DFT results

Ag3Ga2 (R-3), (0001) surface, 10.7 Å film
functional: DFT (PBEsol)
E_surf: 0.62 J m⁻²

(0 0 1)-oriented W4Mo3 surface (C2/m), 15.6 Å thick layer
functional: MACE-MPA-0 (machine-learned potential)
E_surf: 3.79 J m⁻²

(1 0 0)-oriented NaFe2Sb2 surface (I4/mmm), 5.2 Å thick layer
functional: DFT (PBEsol)
E_surf: 0.92 J m⁻²

(11-20)-oriented NaFeO6I surface (P312), 7.5 Å thick layer
functional: r²SCAN+rVV10
E_surf: 1.14 J m⁻²

(0 0 1)-oriented SnS surface (P4/nmm), 5.7 Å thick layer
functional: DFT-LDA
remark: doubtful: it includes the strain energy of another functional's geometry
E_surf: 0.26 J m⁻²

(1 0 0)-oriented Ti2Se surface (C2/m), 6.9 Å thick layer
functional: mBEEF
remark: doubtful: it includes the strain energy of another functional's geometry
E_surf: 0.94 J m⁻²

(0 0 1)-oriented Ti5WRu6 surface (Immm), 12.9 Å thick layer
functional: PET-OMat-S (machine-learned potential)
E_surf: 2.29 J m⁻²

(10-11)-oriented BaGa2Ge2 surface (P-3m1), 10.0 Å thick layer
functional: DFT-LDA
E_surf: 0.52 J m⁻²

Cs2GeBr6 (Fm-3m), (110) surface, 15.1 Å film
functional: PBEsol+D3
remark: doubtful: it includes the strain energy of another functional's geometry
E_surf: 0.23 J m⁻²

ScPt3Ga3 (R-3), (10-11) surface, 11.0 Å film
functional: DFT (PBEsol)
E_surf: 1.47 J m⁻²

(0 0 1)-oriented CaAg4P2 surface (P4_2/mnm), 10.2 Å thick layer
functional: DFT (PBEsol)
E_surf: 0.91 J m⁻²

(1 0 0)-oriented Ba3Sr2Pd surface (Immm), 8.7 Å thick layer
functional: DFT (r2SCAN)
E_surf: 0.44 J m⁻²

(1 0 0)-oriented ScCo2BSi surface (I4mm), 5.4 Å thick layer
functional: GAM
remark: doubtful: it includes the strain energy of another functional's geometry
E_surf: 2.60 J m⁻²

(1 1 0)-oriented Sc5GeS4 surface (I4/m), 11.7 Å thick layer
functional: DFT-LDA
remark: doubtful: it includes the strain energy of another functional's geometry
E_surf: 1.09 J m⁻²

SrAu2Ge2 (P4/nmm), (110) surface, 8.9 Å film
functional: DFT (r2SCAN)
E_surf: 0.81 J m⁻²

(1 0 0)-oriented Rb2NaHgF6 surface (I4/m), 9.2 Å thick layer
functional: r²SCAN+SOC
remark: doubtful: it includes the strain energy of another functional's geometry
E_surf: 0.39 J m⁻²